Computed values

With B2GP-PLYP-D3(BJ)//ωB97X-D3(BJ), we obtain for the gas-phase dissociative electron attachment e⁻ + FeCpEt(CO) → FeEt(CO) + Cp⁻ (remark: not checked against measurements; a ground state's spin is unsure; spin-contaminated) a 0 K thermochemical threshold energy of 1.77 eV.